compound & symmetry & system & functional & remark & result \\
\hline
Sr$_{2}$PdTeO$_{6}$ & C2/m & - & DFT-PBEsol & - & effective mass of electrons 2.81 m_0 \\
intermetallic ScZrMn$_{4}$ & F$\bar{4}$3m & - & DFT-r2SCAN & doubtful: the cells may be in different spin or electronic states, so their differences needn't come from the stated change & elastic constant C$_{44}$ 62.67 GPa; maximum spin magnetic moment on a single atom 3.486 μB \\
intermetallic Nb$_{7}$Au & P4/mmm & - & DFT-r2SCAN & - & volume per atom 17.9 Å³ per atom \\
Pt$_{3}$Si (platinum silicide) & Pm$\bar{3}$m & - & DFT (LDA) & - & lowest q = 0 optical phonon frequency ν$_{opt}$ (minus sign if imaginary) -89.23 cm-1 \\
MgTiSiO5 & Cc & - & r2SCAN+D3(BJ) & without LO-TO splitting & highest phonon wavenumber at q = 0 (without LO–TO splitting) 1016 cm-1 \\
half-Heusler TiIrAs & F$\bar{4}$3m & - & mBEEF & - & volume per atom 16.7 Å³ per atom \\
GaSeI & P2$_{1}$/m & - & DFT (LDA) & - & lowest q = 0 optical phonon frequency ν$_{opt}$ (minus sign if imaginary) 37.23 cm-1 \\
MnCoNi2Te8 & C2/m & - & DFT-HSE06 & not the ground state & magnetization M 0.28 μB/atom \\
WHfS$_{4}$ (tungsten hafnium sulfide) & P$\bar{6}$m2 & - & DFT (LDA) & doubtful: it includes the strain energy of another functional's geometry & E$_{form}$ -1.18 eV atom⁻¹ \\
Pb$_{3}$Ge$_{4}$ (lead germanide) & R$\bar{3}$m & - & DFT-r2SCAN & without LO-TO splitting & highest phonon wavenumber at q = 0 (without LO–TO splitting) 240 cm-1 \\
cadmium silicon diphosphide (CdSiP$_{2}$) & I$\bar{4}$2d & -1.5% (001) biaxial strain & DFT-PBEsol & - & energy relative to the unstrained structure 3.296 meV per atom; average in-plane normal stress (+ tensile, − compressive) -1.641 GPa \\
chalcopyrite AISe & I$\bar{4}$2d & (110) plane strained biaxially by +1.5%, remaining dimensions unchanged & AM05 & - & energy relative to the unstrained structure 4.150 meV per atom; average in-plane normal stress (+ tensile, − compressive) 1.591 GPa \\
Sr$_{3}$SSe$_{2}$ & P$\bar{3}$m1 & uniaxial strain ∥ [1$\bar{1}$00]: +1% & DFT-PBEsol & without LO-TO splitting & highest phonon wavenumber at q = 0 (without LO–TO splitting) 229 cm-1 \\
intermetallic W$_{3}$Al$_{4}$ & I4/mmm & using the W$_{3}$Si$_{4}$ cell parameters & DFT-r2SCAN & - & N(E) within ~0.2 eV of E$_{F}$ 0.621 states/eV per atom \\
FrInTe$_{2}$ (francium indium telluride) & P6$_{3}$/mmc & - & PET-MAD-S 1.6 (machine-learned potential) & - & bulk elastic modulus 29 GPa \\
In$_{3}$Al$_{2}$GaSb$_{6}$ (indium aluminum gallium antimonide) & P31m & +1.5% (0001) biaxial strain & DFT-r2SCAN & without LO-TO splitting & highest phonon wavenumber at q = 0 (without LO–TO splitting) 298 cm-1 \\
InAl$_{4}$PAs$_{4}$ & R3m & - & PET-OMat-S+D3(BJ) (machine-learned potential) & - & lowest q = 0 optical phonon frequency ν$_{opt}$ (minus sign if imaginary) 36.84 cm-1; orientation-averaged phonon thermal conductivity at 300 K 16.27 W/m·K; lattice contribution to the thermal conductivity normal to the c axis at 300 K 20.84 W/m·K; directionally averaged lattice thermal conductivity at 300 K without isotope scattering 16.28 W/m·K \\
AlB$_{2}$N$_{3}$ & P$\bar{4}$m2 & at 3 gigapascals & Hartree-Fock & - & computed direct gap E$_{g}$,dir 12.42 eV \\
Na$_{5}$CuSb$_{2}$ (sodium copper antimonide) & R$\bar{3}$m & - & DFT-r2SCAN & - & lowest q = 0 optical phonon frequency ν$_{opt}$ (minus sign if imaginary) 39.34 cm-1; orientation-averaged phonon thermal conductivity at 300 K 0.684 W/m·K; lattice contribution to the thermal conductivity normal to the c axis at 300 K 0.631 W/m·K; directionally averaged lattice thermal conductivity at 300 K without isotope scattering 0.684 W/m·K \\
Zn$_{4}$SSe$_{2}$Te & Pmm2 & - & DFT-r2SCAN & without LO-TO splitting & highest phonon wavenumber at q = 0 (without LO–TO splitting) 288 cm-1 \\
Sc2HfPt3 & Immm & - & DFT-r2SCAN & - & lowest q = 0 optical phonon frequency ν$_{opt}$ (minus sign if imaginary) 68.98 cm-1 \\
RbBiCl$_{3}$F & Cm & - & DFT-HSE06 & - & E$_{form}$ -1.71 eV atom⁻¹ \\
Cd$_{4}$Hg$_{2}$STe$_{5}$ & P3m1 & -1% (0001) biaxial strain & DFT-r2SCAN & - & lowest q = 0 optical phonon frequency ν$_{opt}$ (minus sign if imaginary) 14.08 cm-1 \\
ordered Sn$_{0.5}$Si$_{0.5}$S$_{2}$ & I$\bar{4}$ & - & GLLB-SC & - & computed band gap 4.04 eV \\
Ta2AgAl5 & P4/mmm & - & BEEF-vdW & - & N(E) within ~0.2 eV of E$_{F}$ 0.582 states/eV per atom \\
NiAs-type aluminum monophosphide & P6$_{3}$/mmc & - & DFT-HSE06 & without LO-TO splitting & highest phonon wavenumber at q = 0 (without LO–TO splitting) 463 cm-1 \\
BaAg$_{2}$Ge$_{3}$ (barium silver germanide) & P6/mmm & - & r2SCAN+D3(BJ)-ATM & - & volume per atom 22.0 Å³ per atom \\
InAuI$_{2}$ (indium gold iodide) & C2/m & uniaxial strain ∥ [100]: +0.5% & DFT-HSE06 & - & computed band gap 1.26 eV \\
sodium cobalt oxide (NaCoO$_{2}$) & P4/nmm & - & HISS & not the ground state & volume per atom 12.5 Å³ per atom \\
TiPt$_{2}$Se$_{3}$Te$_{3}$ & P3m1 & using the HfPt$_{2}$Se$_{3}$Te$_{3}$ cell parameters & r2SCAN+D3(BJ) & without LO-TO splitting & highest phonon wavenumber at q = 0 (without LO–TO splitting) 269 cm-1 \\
In$_{2}$SbTe & P4/mmm & - & DFT-r2SCAN & - & N(E) within ~0.2 eV of E$_{F}$ 0.328 states/eV per atom; ⟨v$_{F}$⟩ 10.05 10⁵ m/s \\
intermetallic Ta$_{3}$Ga & Pmmn & - & DFT-HSE06 & - & E$_{form}$ -0.07 eV atom⁻¹ \\